DFT results

* bare NiAl(110), surface Ni atom (bonded to 6 Al and 4 Ni, and to O of the adsorbate; 0.1 Å below the adsorbate-free surface's top heavy atom) beside reacted acetic acid (split into C2H3O (on Al and Ni) and OH (on Al and Ni)), coverage 1.08 per nm²: r2SCAN+rVV10 (remark: other products may be lower) smallest bonded Ni–Al distance 2.40 angstrom, longest Ni-Al bond distance 2.62 angstrom, min. Ni-Ni bond distance 2.77 angstrom, longest Ni–Ni bond length 3.01 angstrom, length of the Ni-O bond to the adsorbed species 2.07 angstrom